Ni4Ag3In3 [P-3m1], neutral Ni self-interstitial (Ni_i), calculated in a cell of 30 atoms by LDA → average DOS within approximately ±0.4 eV of the Fermi level 0.581 states/eV per atom
Zr4NiGa [I422], neutral Ga-on-Ni antisite defect (GaNi), calculated in a cell of 24 atoms by GAM → average DOS within approximately ±0.4 eV of the Fermi level 1.176 states/eV per atom
dihafnium silicide (Hf2Si) [I4/mcm], Ru at the Hf position (RuHf), 1/16 substitution by r2SCAN+SOC → average DOS within approximately ±0.4 eV of the Fermi level 0.475 states/eV per atom
HfTa5C6 [P4/mmm], B at the C position (BC) (site 3 of 4), 1/24 substitution by r2SCAN+SOC → average DOS within approximately ±0.4 eV of the Fermi level 0.283 states/eV per atom
5H-CaAlSi [P-6m2], As at the Si position (AsSi) (site 3 of 3), 1/20 substitution by MS-B86bl → average DOS within approximately ±0.4 eV of the Fermi level 0.310 states/eV per atom
La2PtCu3Al4 [P-4m2], Si at the Al position (SiAl) (site 2 of 3), 1/16 substitution by r2SCAN → average DOS within approximately ±0.4 eV of the Fermi level 0.580 states/eV per atom
PtPd8As2 [P-1] by r2SCAN+D3(BJ) → average DOS within approximately ±0.4 eV of the Fermi level 0.641 states/eV per atom
Al8C3N4 [R-3m], Br substituting for N (site 2 of 2), 25% Br by HSE06 → average DOS within approximately ±0.4 eV of the Fermi level 0.085 states/eV per atom
Sc4Cu2ZnAl [R-3m], neutral missing Zn atom (VZn), calculated in a cell of 32 atoms by HSE12 → average DOS within approximately ±0.4 eV of the Fermi level 0.476 states/eV per atom
CuMnSnSe4 [Imma] by HSE06 → average DOS within approximately ±0.4 eV of the Fermi level 0.194 states/eV per atom, degree of spin polarisation around E_F 63.03 %, highest spin magnetic moment among all atomic sites 4.041 μ_B
Zr2Ti4MoN7 [P-1], neutral missing Ti atom (VTi) (site 2 of 2), calculated in a cell of 42 atoms by r2SCAN+D3(BJ) → average DOS within approximately ±0.4 eV of the Fermi level 0.382 states/eV per atom
AuCu5Sn3Bi3 [P3m1], neutral Sn-on-Cu antisite defect (SnCu) (site 5 of 5), calculated in a cell of 36 atoms by vdW-DF-C09 → average DOS within approximately ±0.4 eV of the Fermi level 0.376 states/eV per atom